Calculated properties

BaCaAg4Sn4 (Cmmm) by HSE06 → electronic DOS in a window of about ±0.4 eV centered on the Fermi energy 0.315 states/eV per atom, formation energy referenced to the I4/mmm phases of BaAg2Sn2 and CaAg2Sn2 10.05 meV/atom